Calculated properties

PW6B95-D3(BJ)//ωB97X-D3(BJ) run on gas-phase reaction MoOF4 + Si(NH2)(OSiH3)3 → Mo(OSi(OSiH3)3)(NH2)F4, second reactant: a molecular model of an amino group on oxide; surface modeled: silicon oxynitride (remark: not checked against measurements) finished: reaction enthalpy at 298 K = -30.2 kJ/mol
RPBE//rev-vdW-DF2 run on hexagonal Ta₅N₆ in P6₃/mcm, hexagonal (remark: not checked against measurements) finished: harmonic enthalpy of formation at 298 K (from solid Ta and N2 gas at 1 bar) = -0.929 eV/atom
r2SCAN+rVV10 run on otherwise hydrogen-saturated 2×1 silicon (001) surface, band of the antisymmetric Si-H stretch of SiH2 bonded to two Si (one mode per cell) at the reacting site after the step Si2H6(g) → Si2H5* + H* (at the two atoms of one dimer (bare Si and bare Si)), 2.4 nm² cell (remark: the product may have lower forms) finished: harmonic wavenumber = 2186 cm-1, anharmonic wavenumber (Morse estimate) = 2108 cm-1, harmonic wavenumber with D in place of H = 1578 cm-1
RPBE//r2SCAN+rVV10 run on crystalline SiO₂ in the α-cristobalite form, (101) face, with 4.9 F atoms/nm², reaction Si* + F* + CH3SH(g) → Si(SCH3)* + HF(g) at a top Si atom (originally bonded to 3 O and 1 F), 1.63 nm² cell (remark: not checked against measurements) finished: reaction energy of the ligand's uptake = 0.96 eV
optB88-vdW//rev-vdW-DF2 run on reaction [CoCl2]2(g) + 2 SiH2Cl2(g) → Co2Si(s) + SiCl4(g) + 4 HCl(g) (remark: this method missed its lab check, putting depositions too far uphill) finished: electronic reaction energy = -2.35 eV, reaction free energy with each gas at 1 bar (200 °C) = -3.07 eV, reaction free energy with each gas at 1 bar (300 °C) = -3.20 eV, reaction free energy with each gas at 1 bar (400 °C) = -3.34 eV
HSE06 on r2SCAN geometries run on a-InGaZnO₄ model prepared by cooling at 270 K/ps, O atom (bonded to 1 Ga and 2 Zn; 3.68 Å from the defect) at interstitial H (charge -1; as H on metal; nearest metals Ga at 1.7 Å, Zn at 1.8 Å, Zn at 2.6 Å, In at 3.0 Å and Ga at 3.1 Å) (remark: such values missed their lab check; a learned potential made the glass; usually not the lowest form at this charge; the sign means little, as η is near 1) finished: quadrupole coupling C_Q of ¹⁷O = 4.86 MHz
scalar-relativistic MP2 run on pair of neutral Ca and Sn atoms in vacuum, lowest electronic state found, classical scattering by the repulsive part of the potential, by centre-of-mass energy (remark: not checked against measurements) finished: momentum-transfer cross section (at 100 eV) = 4.70 Å², momentum-transfer cross section (at 300 eV) = 2.76 Å², momentum-transfer cross section (at 1000 eV) = 1.42 Å², momentum-transfer cross section (at 3000 eV) = 0.709 Å²
rev-vdW-DF2//r2SCAN+rVV10 run on bare ruthenium(0001), reaction [C2H3O2]* + Ru(PhEt)(Et-chd) → [C2H3O2]Ru(PhEt)* + Et-chd (Ru(PhEt)(Et-chd) = (1-ethyl-1,4-cyclohexadiene)(ethylbenzene)ruthenium) at a full inhibitor layer of acetic acid (bound by AcOH → C2H3O2* + ½ H2; 7.6 per nm²), less one molecule per cell,, 1.57 nm² cell (remark: not checked against measurements; from a constrained structure, not a true saddle) finished: transition-state energy (relative to the separated reactants) = 2.22 eV, activation barrier (from the adsorbed state) = 2.74 eV